Computed values

crystal	system	theory	remark	segregation energy relative to a substitutional site in bulk Ir (negative = favorable segregation) [eV]
Mg solute at the Σ3 (111)[1-10] STGB in fcc Ir	replacing Ir at the grain-boundary plane, solute density 1/0.77 nm⁻²	r²SCAN	this method missed its lab check	-0.19